## Au2Al2SSe3 (space group C2)
r2SCAN+D3(BJ)-ATM results
remark: doubtful: it includes the strain energy of another functional's geometry
energy of formation: -0.63 eV/atom

## Li7O2Cl3 (space group I4/mmm), at 3 GPa
DFT (PBEsol) results
static permittivity: 13.6

## RhCu2Ga intermetallic (space group P4/mmm), +2% uniaxial strain along [110]
DFT (PBEsol) results
lowest optical phonon at the zone centre (negative if imaginary): 146.0 cm⁻¹

## VNi intermetallic (space group Pm-3m)
DFT-LDA results
remark: doubtful
energy of formation: 0.03 eV/atom

## Hf2IrAl3 intermetallic (space group R-3m)
DFT (r2SCAN) results
density: 10.51 g/cm³
mean distance to the nearest neighbour: 2.727 Å
lattice constant a: 5.225 Å
lattice constant c: 12.64 Å
mean distance from the Ir site to its 6 nearest neighbours: 2.590 Å

## HfZrTaNb5S12 (space group P1)
DFT-LDA results
mean electron mass: 0.52 m_e

## lutetium gallium nitride Lu3GaN (space group Pm-3m)
DFT (PBEsol) results
density of states within about 0.2 eV of the Fermi level: 0.341 states/eV per atom
shear modulus (Hill average): 80.10 GPa
Young's modulus (Hill average): 192.6 GPa
elastic constant C11: 237.5 GPa
elastic constant C12: 42.98 GPa
elastic constant C44: 70.33 GPa

## TaPt2 intermetallic (space group I4/mmm)
HSE12s results
density of states within about 0.2 eV of the Fermi level: 0.305 states/eV per atom
mean Fermi velocity: 6.471 10⁵ m/s

## barium scandium tantalum oxide Ba2ScTaO6 (space group P4/mmm)
DFT (PBEsol) results
shear modulus (Hill average): 100.3 GPa
Young's modulus (Hill average): 248.6 GPa
elastic constant C11: 281.3 GPa
elastic constant C12: 94.10 GPa
elastic constant C13: 88.11 GPa

## potassium chloride KCl2 (space group I4/mmm)
r2SCAN+D3(BJ)-ATM results
volume: 31.1 Å³/atom

## aluminum gallium telluride AlGaTe2 (space group Cm)
DFT-LDA results
hole mass (harmonic mean over directions): 0.529 m_e

## AuCuIn4 intermetallic (space group P4/mmm), +0.5% biaxial strain in the (110) plane
DFT (r2SCAN) results
volume: 22.4 Å³/atom